We ran RPBE//rev-vdW-DF2 on the reaction Al(C2H5)3* + IrF6* → Al(C2H5)3F* + IrF5* on Al/Ir-terminated IrAl(110) (remark: a bond is so stretched that an adsorbate may be little more than its pieces; the surface itself rearranges; the barrier may be far too high, as the path may not begin at the reactant's lowest pose; only an estimate, as no saddle converged) and found that its E_act vs. separately adsorbed reactants is 0.66 eV. When gaseous In(OH) (name: hydroxoindium) is calculated with ωB97X-D3(BJ), the d(In–O) is 2.017 Å. When the Na interstitial in sinoite (Si2N2O) (ground-state configuration along the migration path) is calculated with DFT (PBEsol) (remark: not checked against measurements), the relaxation volume at charge +1, Fermi level at the top of the valence band is -0.6 Å³ and the relaxation volume at charge +1, Fermi level at the bottom of the conduction band is 9.8 Å³. We ran RPBE//rev-vdW-DF2 on an adlayer of CN on Ni-terminated δ-Ni2Si(100) (axes b < a < c) (1.05 nm² cell) (remark: not checked against measurements) and found that its mean formation energy per adsorbate at 6.7 per nm², referenced to CH4(g), NH3(g) and H2(g) is 3.11 eV and its mean formation energy per adsorbate at 7.6 per nm², referenced to CH4(g), NH3(g) and H2(g) is 3.17 eV. We ran LAK + Boltzmann transport with a constant mean free path on Pt2 Si2 Y1 [I4/mmm, #139] (r2SCAN-optimized geometry) (remark: the same calculation in r2SCAN missed its lab check) and found that its apparent charge-carrier density from the modulus of the mean Hall constant at 295 K is 5.80 ×10²² cm⁻³ and its Hall mobility per nm of mean free path at 295 K is 0.960 cm²/Vs. We ran HSE06 on r2SCAN+rVV10 geometries on Pca2₁ HfO2 with 6.25% La on cation sites, compensated by vacancies on 1.56% of O sites ((001) thin film under +1% biaxial strain, one quasirandom Hf30La2O63 supercell) (remark: not checked against measurements) and found that its calculated band gap (counting any defect levels) is 5.02 eV. When cleavage on the (211) plane of BaF2 [Fm-3m] (fluorite-type structure, cut between atomic planes 1.26 Å apart, with Ba and F outermost on both sides) is calculated with r2SCAN meta-GGA (remark: on a k-mesh that may miss the band edges), the calculated energy gap E_g with the separation across the cleavage plane rigidly increased by 1.05 Å is 6.16 eV, the calculated energy gap E_g with the separation across the cleavage plane rigidly increased by 1.4 Å is 5.71 eV, the calculated energy gap E_g with the separation across the cleavage plane rigidly increased by 1.9 Å is 5.17 eV, the calculated energy gap E_g with the separation across the cleavage plane rigidly increased by 2.6 Å is 4.64 eV and the calculated energy gap E_g with the separation across the cleavage plane rigidly increased by 3.6 Å is 4.25 eV. When one chromium atom on an unsupported, defect-free monolayer of 1H-NbS2 is calculated with rev-vdW-DF2 (remark: not checked against measurements; assumes that the spin changes freely), the permeation barrier across the sheet, referenced to the landing site is 2.71 eV. When the gas-phase dissociation BMe(NEt2) → B(NEt2) + CH3 is calculated with r2SCAN-D4//ωB97X-D3(BJ) (remark: not checked against measurements), the bond dissociation energy (BDE) at 0 K is 3.07 eV. We ran DFT (PBEsol) on the band of the Al-O stretch of OH2 bonded to Al (mixed with the motion of the slab's own bonds; 2 modes per cell) on (3 OH + H2O)/AlN(0001) with one adsorbate atop every surface Al (supercell cross-section 1.0 nm²) (remark: not checked against measurements; the slab has an unscreened polarization field) and found that its surface-normal component of the infrared intensity per cell is 6.6 km/mol. When the thermal ALD cycle Ir(CH2CHCH2)(CO)3 / purge / H2 / purge for Ir on Ir(211) (doses: 10 Pa for 2 s then 100 Pa for 10 s, with 5 s purges) is calculated with a mean-field microkinetic model on rev-vdW-DF2 (worse than guessing on published processes) (remark: this model missed its lab check; every site acts as a step edge in the model; the precursor already loosens a ligand as it lands; the model has no sink for the precursor's carbon, so any that stays limits growth; no sign that the precursor is stable; the precursor may go on decomposing, so the real window may end far lower; the film may be impure; by-products leave only because the model's crowding weakens their binding; near this end, growth that counts as self-limited may still rise with the dose), the upper edge of the ALD window within the scanned range of 50 to 400 °C is 75 °C. When the gas-phase reaction ZnEt2 + H2O → ZnEt(OH) + C2H6 is calculated with PBE0-D3(BJ), the magnitude of the imaginary vibrational frequency at the first-order saddle point is 1351 1/cm, the internuclear distance of the partially broken O-H bond in the activated complex is 1.225 Å, the internuclear distance of the partially broken Zn-C bond in the activated complex is 2.193 Å, the transition-state C-H bond length (bond being formed) is 1.436 Å and the transition-state Zn-O bond length (bond being formed) is 2.018 Å. We ran r2SCAN ΔSCF on r2SCAN+rVV10 geometries on a surface Al atom (bonded to 3 O, and to C of the adsorbate; 0.4 Å above the adsorbate-free surface's top heavy atom; one of 2 alike) beside intact adsorbed AlMe2(OiPr) on bare α-Al2O3(0001) (coverage 0.73 per nm²) (remark: its lab check passed, but had no case like this; at best metastable, as a reacted form is lower) and found that its E_B(Al 2p3/2) − E_B(substrate Al 2p3/2) is 0.17 eV, its Al 2p3/2 CLS in the initial-state approximation, relative to the substrate peak is -0.07 eV and its Al 2p3/2 final-state shift vs. the substrate line is 0.24 eV. When an In substitutional on Hf in Hf1 O4 Zr1 [P21, #4] (ordered alloy, chemical potentials referenced to the elemental phases) is calculated with rev-vdW-DF2 with HSE06 band edges (remark: not checked against measurements), the formation energy (E_F = E_g/2) is 6.07 eV and the thermodynamically stable charge state at E_F = E_VBM + E_g/2 is -1 e. When gaseous InCl2⁻ (singlet, anion of: indium dichloride) is calculated with ωB97X-D3(BJ), the ZPE is 0.035 eV. We ran PBEsol on r2SCAN geometries on the Cu vacancy at the (111) coherent twin boundary in Cu [Fm-3m, #225] (remark: not checked against measurements) and found that its E_seg at the site nearest the fault plane, negative for binding is 0.006 eV.